Computed values

Q: What does HSE06@PBE give for an Al1 B1 N1 P1(112̄0) slab in No. 156 (slab thickness = 7.9 Å)?
A: The electron affinity is 3.1 eV.

Q: What does DFT-PBE give for Pt (remark: doubtful)?
A: The density of states within about 0.4 eV of the Fermi level is 1.546 states/eV per atom.

Task: estimate the DFT (LDA) result for a sheet of Se1 Te1 W1 in No. 160 (2-layer slab) (remark: doubtful).
Answer: ionization potential 4.2 eV

Task: estimate the DFT-PBE result for a (010) film of Co1 Mn1 P2 (thickness ≈ 10 Å, indices referred to the ordered cell) (remark: doubtful: a missing or small moment may come from starting with too little spin, or none).
Answer: density of states within about 0.2 eV of the Fermi level 0.821 states/eV per atom

Task: estimate the DFT-r2SCAN result for ordered Hf₀.₅Ti₀.₅S₂ in No. 7 (remark: doubtful: it includes the strain energy of another functional's geometry).
Answer: energy of formation -1.5 eV per atom

Task: estimate the PBE+D3(BJ) result for Cr1 Nb1 S4 in No. 8.
Answer: net moment 0.1 μB per atom

Q: What does HSE06@PBE give for P2 Pb2 S7 in No. 5?
A: The calculated smallest direct gap is 2.756 eV.

Task: estimate the PBE+D3(BJ) result for a wurtzite-derived ZnSiN₂(100) slab (slab thickness = 5.3 Å).
Answer: calculated smallest direct gap 2.511 eV

Task: estimate the TPSS result for Cd_Al (site 2 of 4) in Al1 Ir1 in No. 156 (1-in-16 doping, with -3% equibiaxial strain parallel to (0001)) (remark: doubtful: it includes the strain energy of another functional's geometry).
Answer: substitution energy 2.1 eV

Task: estimate the DFT (LDA) result for the (100) surface of CoAuSi2 in Pmn21 (7.0 Å film).
Answer: work function 5.0 eV

Task: estimate the DFT-PBEsol result for Al1 In1 N8 Sc6 in No. 8.
Answer: energy of formation -1.7 eV per atom

Q: What does DFT-r2SCAN give for Ru1 Si2 in No. 225?
A: The density of states within about 0.4 eV of the Fermi level is 0.587 states/eV per atom.

Task: estimate the DFT-PBE result for Se4 Ta1 W1 in No. 12 (remark: doubtful).
Answer: density of states within about 0.4 eV of the Fermi level 0.448 states/eV per atom

Task: estimate the DFT-PBE result for Se_C in C1 N1 Ta1 W1 in No. 25 (1/8 substitution) (remark: doubtful: it includes the strain energy of another functional's geometry).
Answer: substitution energy 4.2 eV

Task: estimate the DFT-PBEsol result for an ordered Mg₀.₂Hg₀.₈S(100) slab in No. 119 (slab thickness = 6.2 Å).
Answer: electron affinity 4.6 eV

Experiment gives ZrO2 (phase not stated) an electron affinity of 2.4 eV.
Q: What does DFT-PBE give for a monoclinic ZrO₂(010) slab (slab thickness = 5.2 Å)?
A: The electron affinity is 1.7 eV.

Task: estimate the PET-OMat-S (machine-learned potential) result for a Sb2 Sn1 Zn1(110) slab in No. 122 (slab thickness = 6.7 Å).
Answer: surface energy 0.4 J/m²

Task: estimate the r2SCAN+D3(BJ) result for Nb1 Se4 W1 in No. 12.
Answer: volume 21 Å³ per atom

Q: What does RPBE give for B substituting for Si (site 4 of 4) in GeSnSi4N8 in P1 (1 in 8)?
A: The net spin moment of the cell is 0.998 μB and the largest spin moment on one atom is 0.136 μB.

Q: What does optB86b-vdW give for an Al1 As2 Sc1(112̄0) slab in No. 166 (slab thickness = 7.6 Å)?
A: The electron affinity is 4.3 eV.

Q: What does DFT-PBE give for CoNiAl2 in Pmma?
A: The density of states within about 0.2 eV of the Fermi level is 0.551 states/eV per atom.

Q: What does LAK give for B3 AlP?
A: The volume is 21 Å³ per atom.

Q: What does DFT-PBE give for Ta_V⁰ in N3 Nb1 Ta1 V1 in No. 156 (24-atom host supercell, chemical potentials taken from the elemental phases) (remark: doubtful: it includes the strain energy of another functional's geometry)?
A: The defect formation energy is 0.3 eV.

Q: What does DFT (LDA) give for Hf2Ti2N4BrCl3 in Pm (remark: doubtful: it includes the strain energy of another functional's geometry)?
A: The energy of formation is -1.9 eV per atom.